First-principles data

DFT-PBEsol gives a neutral Ge antisite on the As site (Ge_As) (5-fold site) in Sr2Cu4GeAs3 [P-4m2, No. 115] (30-atom supercell, referenced to the pure elements) an energy of formation of 0.7 eV.
DFT-PBEsol gives TaWN2(11-20) [P3m1, No. 156] (6.0 Å thin film) (remark: doubtful: the cells may differ in a second way, such as a distortion that only some of them made, so their differences needn't come from the stated change) a surface energy γ of 1.4 J/m2.